Computed values

| crystal | case | method | remark | result |
|---|---|---|---|---|
| amorphous In-Ga-Zn-O (In:Ga:Zn = 1:4:1) | O atom (bonded to 3 Ga; 3.63 Å from the defect) at interstitial H (charge +1; as a hydroxyl; nearest metals Ga at 2.3 Å, Zn at 2.5 Å, Ga at 2.5 Å, Ga at 2.5 Å and Zn at 2.8 Å) | DFT (r2SCAN) | such values missed their lab check; a learned potential made the glass | quadrupole coupling C_Q of ¹⁷O 4.38 MHz; field-gradient asymmetry η 0.83 |
| the reaction HCOOH* → HCO* + OH* on Mo(110) precovered with 1.7 PhEt per nm² | 1.75 nm² cell, PhEt: ethylbenzene | harmonic transition-state theory on rev-vdW-DF2 | this method missed its lab check on clean surfaces' barriers; the search may have missed a lower arrangement of the layer | log10 of the forward rate constant in s⁻¹ (200 °C) 9.8; log10 of the forward rate constant in s⁻¹ (300 °C) 10.5; log10 of the forward rate constant in s⁻¹ (400 °C) 11.0; log10 of the backward rate constant in s⁻¹ (300 °C, per site at unit coverages) -2.1 |